Simulation summary

formula & method & minimum adatom–Al distance at the TS of the lowest-barrier hop [Å] & adatom height at the transition state of the easiest hop, relative to the clean surface's outermost atom [Å] & unsigned Hirshfeld spin moment of the adatom in the transition state for the easiest hop [μ_B] \\
\hline
Sb_1 on Al(111) & r2SCAN+rVV10 & 2.64 & 2.06 & 0.00 \\